Computed values

We ran DFT-PBE on monoclinic Co2Cu2AlGaAs2 (P21) (periodic 2/2 multilayer) and found that its mean distance from Ga to its 8 nearest neighbours is 2.655 Å and its mean distance from Al to its 8 nearest neighbours is 2.618 Å.

When orthorhombic potassium lanthanum hafnium oxide KLaHf2O6 (Pmm2) is calculated with optB88-vdW, the electron effective mass is 0.91 electron masses.

When Mg2ZnCdTe4 (P-4m2) (2 + 2 superlattice) is calculated with DFT-PBEsol, the volume is 32.2 Å³ per atom.

When trigonal Mn2Cd2AsPI2 (P3m1) (periodic 2/2 multilayer) is calculated with MACE-MPA-0 (machine-learned potential), the formation energy is -0.12 eV per atom.

When monoclinic TiMoSSe2Te (Pm) (periodic 2/2 multilayer) is calculated with DFT (LDA) (remark: doubtful: it includes the strain energy of another functional's geometry), the formation energy is -0.83 eV per atom.

We ran DFT-r2SCAN on trigonal K2SnGeSb2 (P3m1) (periodic 2/2 multilayer) and found that its shear modulus (Hill average) is 16.26 GPa, its Young's modulus (Hill average) is 40.32 GPa, its Poisson's ratio (Hill average) is 0.240, its longitudinal speed of sound in a polycrystal is 3.400 km/s, its transverse speed of sound in a polycrystal is 1.988 km/s and its elastic Debye temperature is 201.6 K.

We ran DFT-PBE on alpha-Ti (P63/mmc) and found that its density of states within about 0.4 eV of the Fermi level is 1.196 states/eV per atom.

When a sheet of NbNBr is calculated with MS2, the density of states within about 0.2 eV of the Fermi level is 1.252 states/eV per atom.